Formula & Symmetry & Case & Functional & Energy relative to the unstrained cell [meV/atom] & Mean in-plane stress, positive in tension [GPa] \\
\hline
hexagonal Au₂Sr & P6/mmm, No. 191 & -1% biaxial strain in the (0001) plane & PET-OMAD-S (machine-learned potential) & 2.407 & -1.608 \\
monoclinic ordered Ge₀.₇₅Sn₀.₂₅Se₀.₈₇₅Te₀.₁₂₅ & Pm, No. 6 & +3% biaxial strain in the (001) plane, other dimensions held & MACE-MPA-0 (machine-learned potential) & 9.040 & 1.373 \\
moissanite-6H (CSi) & - & +1% biaxial strain in the (0001) plane & Tersoff (force field) & 3.752 & 5.846 \\
AlCaF₆Li (LiCAF) & - & -1.5% biaxial strain in the (0001) plane & DFT-PBEsol & 2.390 & -1.765 \\